At the r2SCAN level, tetragonal LiCdCo2Mn4S8 [P-42m] shows a largest local moment of 4.07 Bohr magnetons, a magnetic polarization J of 0.46 T, an absolute DOS spin polarization at E_F of 100 % and a FM stabilisation energy against the most favourable competing order of -159 meV per magnetic atom. At the r2SCAN+rVV10 level, triclinic ordered Na2CdSn0.5Si0.5S4 [P1] shows a calculated energy gap of 2.68 eV. According to r2SCAN, tetragonal Y4Ge [P-421c] has a net magnetization of 0.40 μ_B/atom. According to PBEsol+DMFT at 600 K with a fixed double counting, rhombohedral ZrNb3C4 [R-3m] has a magnetic-ion contribution to the states at the poorer edge of the DMFT gap (0 if there is no gap or a wide band sets it) of 0.00 %. According to r2SCAN, Tm3ScS6 [F222] has a V/N of 23.9 Å3/atom. According to r2SCAN+U, orthorhombic YNiO(BO3) [Pnma] has a calculated density of 4.65 g cm⁻³ and an energy above the convex hull of competing phases of 114 meV atom⁻¹. At the PBEsol level, hexagonal FeRu [P63/mmc] shows a calculated energy gap of 0.00 eV. At the HSE06 with spin-orbit coupling level, monoclinic Ag2ZnSiS4 [Pc] shows a difference between the direct and fundamental band gaps (HSE06+SOC) of 0.11 eV and an E_g(HSE06) − E_g(HSE06+SOC) of 0.01 eV. According to r2SCAN+rVV10, a (110)-oriented tetragonal Fr2SrCdAt6 surface [I4/m] has a γ_surf of 0.20 J m-2. According to r2SCAN, monoclinic Th2TcCo3 [C2/m] has a formation enthalpy of -0.05 eV atom⁻¹. According to r2SCAN, Mg3B2I12 [P-3] has a net magnetization of 0.00 μ_B/atom. At the r2SCAN level, orthorhombic Hf2GeN4 [Cmmm] shows a calculated density of 9.45 g cm⁻³, an energy above the convex hull of competing phases of 293 meV atom⁻¹, a cohesive energy of the solid of 6.12 eV atom⁻¹ and a N(E_F) of 0.09 per eV per atom. At the r2SCAN level, triclinic Ru3Pt3Ga [P-1] shows a formation enthalpy of -0.23 eV atom⁻¹. According to r2SCAN+rVV10, triclinic Ag5PO4 [P-1] has a V/N of 14.3 Å3/atom. At the r2SCAN+rVV10 level, orthorhombic Fe4VSe5 [C2221] shows a net magnetization of 0.00 μ_B/atom. At the r2SCAN level, Ti2Mo2C3 [C2/m] shows a formation enthalpy of -0.62 eV atom⁻¹. At the r2SCAN level, trigonal BaTaAg [P-3m1] (remark: the magnetic order is undecided) shows a net magnetization of 0.02 μ_B/atom. At the r2SCAN level, tetragonal MnFe5B3 [I4/mcm] shows a net magnetization of 1.34 μ_B/atom. According to r2SCAN+rVV10, monoclinic Y3RuSb6 [P21/c] has a formation enthalpy of -0.85 eV atom⁻¹. At the r2SCAN+rVV10 level, triclinic Mg3O2(SeO3) [P-1] shows a calculated density of 4.07 g cm⁻³, an energy above the convex hull of competing phases of 71 meV atom⁻¹ and a cohesive energy of the solid of 4.78 eV atom⁻¹. At the the learned potential PET-MAD, at its own relaxed structure and not DFT's level, rhombohedral LaAl4Si3 [R-3m] shows a mean atomic volume of the MLFF-optimized structure of 20.39 Å3/atom, a formation energy from a machine learning potential at its own optimized geometries of -0.205 eV atom⁻¹ and a MLIP energy above competing phases (MLIP-relaxed structures) of 87 meV atom⁻¹. According to r2SCAN, monoclinic Mg2Fe13V8O32 [C2/m] has a largest local moment of 3.55 Bohr magnetons, a magnetic polarization J of 0.04 T and a FM stabilisation energy against the most favourable competing order of -228 meV per magnetic atom. In experiments on BiVO4 (pucherite, Pbcn), the density is 6.63 g/cm³ (calculated from unit cell, X-ray). According to r2SCAN, monoclinic bismuth vanadate (BiVO4) [P21/c] has a calculated density of 6.98 g cm⁻³, an energy above the convex hull of competing phases of 56 meV atom⁻¹ and a cohesive energy of the solid of 5.11 eV atom⁻¹. At the DD-r2SCANH with spin-orbit coupling level, Na11BiSn4O16 [P2] shows a calculated energy gap of 3.01 eV.